{"formula": "Co3AuAl4", "sg": "P4/mmm", "xc": "r2SCAN", "imaginary dielectric function ε2 (interband only) at 0.5 eV": 27, "imaginary dielectric function ε2 (interband only) at 0.75 eV": 13, "imaginary dielectric function ε2 (interband only) at 1 eV": 9.8, "imaginary dielectric function ε2 (interband only) at 1.25 eV": 8.8, "imaginary dielectric function ε2 (interband only) at 1.5 eV": 7.1, "imaginary dielectric function ε2 (interband only) at 2 eV": 9.9}
{"formula": "CuAu₂InTe₄", "sg": "I4̄2m", "xc": "r²SCAN+rVV10", "ρλ along the worst axis [×10⁻¹⁶ Ω m²]": 24.9}
{"formula": "Tl₂HgI₂F₂", "sg": "C2/m", "xc": "r²SCAN+rVV10 shifted to the HSE06 gap", "RI at 589 nm (vibration direction 25° from a)": 2.23, "n (E ∥ b, λ = 589 nm)": 2.50, "principal index of refraction at λ = 589 nm with vibration direction 12° from c": 2.52}
{"formula": "In₆GaBi₂", "sg": "Amm2", "xc": "r²SCAN+rVV10", "D(EF) [per eV per atom]": 0.45}
{"formula": "NbFe₃Al₂", "sg": "C2/m", "xc": "r2SCAN", "magnetic moment per atom [μB per atom]": 0.00}
{"formula": "C18H32Cl2N2O4", "sg": "P-1", "xc": "r²SCAN+rVV10", "E_hull [meV/atom]": 180, "cohesive energy per atom [eV per atom]": 4.36, "mass density [g/cc]": 1.39}
{"formula": "Sr₂CaZn₂Ge₂", "sg": "R3̄m", "xc": "r²SCAN+rVV10", "strontium electric field gradient (Vzz) [×10²¹ V/m²]": -1.60, "(Vxx − Vyy)/Vzz at the Sr site": 0.00, "Sr quadrupolar coupling constant CQ (absolute value) [MHz]": 11.8, "max. NQR freq. (Sr) [MHz]": 1.96, "calcium electric field gradient (Vzz) [×10²¹ V/m²]": 0.07, "(Vxx − Vyy)/Vzz at the Ca site": 0.00}
{"formula": "(HBr)2(Se2Br2)", "sg": "P1", "xc": "HSE06", "calculated smallest valence-to-conduction band separation at the same k-point [eV]": 2.21, "calculated Eg (with SOC) [eV]": 2.10}
{"formula": "Cs₂SrAs₂O₆", "sg": "R3̄m", "xc": "r2SCAN", "valence-band separation Ev1 − Ev2 [eV]": 0.72}
{"formula": "BaPdCr2O8", "sg": "P-3", "xc": "r2SCAN", "VB effective density of states at 300 K [cm^-3]": 1.8e+20, "ΔE to next VB (same spin) [eV]": 0.09, "magnitude of the VBM offset between spin channels [eV]": 0.85}
{"formula": "Pd₂Pt₃B₂", "sg": "C2/m", "xc": "r2SCAN", "imaginary dielectric function ε2 (interband only) at 0.5 eV": 48, "imaginary dielectric function ε2 (interband only) at 0.75 eV": 49, "imaginary dielectric function ε2 (interband only) at 1 eV": 39, "imaginary dielectric function ε2 (interband only) at 1.25 eV": 25, "imaginary dielectric function ε2 (interband only) at 1.5 eV": 22, "imaginary dielectric function ε2 (interband only) at 2 eV": 15}
{"formula": "LaPdGe", "sg": "I4₁md", "xc": "r2SCAN", "Pd quadrupolar coupling constant CQ (absolute value) [MHz]": 251, "max. NQR freq. (Pd) [MHz]": 75.1, "germanium electric field gradient (Vzz) [×10²¹ V/m²]": 1.75, "(Vxx − Vyy)/Vzz at the Ge site": 0.01, "Ge quadrupolar coupling constant CQ (absolute value) [MHz]": 8.28, "max. NQR freq. (Ge) [MHz]": 1.38}
{"formula": "SrYAuTe₃", "sg": "P2₁/m", "xc": "r²SCAN+rVV10", "electron effective mass mn* (density of states) [m0]": 0.46, "NC (300 K) [cm^-3]": 7.8e+18, "gap to the next-higher conduction band [eV]": 0.26, "effective mass of a hole (m*h) [m0]": 0.39, "hole DOS mass mdh [m0]": 0.63, "VB effective density of states at 300 K [cm^-3]": 1.3e+19}
{"formula": "NiCu5Au4", "sg": "P4/mmm", "xc": "r2SCAN", "average interband dielectric loss factor ε″ over the 800–2500 nm band": 34}
{"formula": "ZrPdAu2", "sg": "Pmmn", "xc": "r2SCAN", "Zr 4d partial density of states at the Fermi level per eV per Zr atom": 0.76, "Pd 4d partial density of states at the Fermi level per eV per Pd atom": 0.15, "Au 5d partial density of states at the Fermi level per eV per Au atom": 0.12}
{"formula": "AgNiIrF₆", "sg": "P3̄1c", "xc": "r²SCAN+U shifted to the HSE06 gap", "static index of refraction (electronic only)": 1.65, "high-frequency relative permittivity": 2.72, "index of refraction n for 589 nm light": 1.67, "double refraction at long wavelengths": 0.031, "optical anisotropy Δn (589 nm)": 0.032, "Abbe number Vd": 37}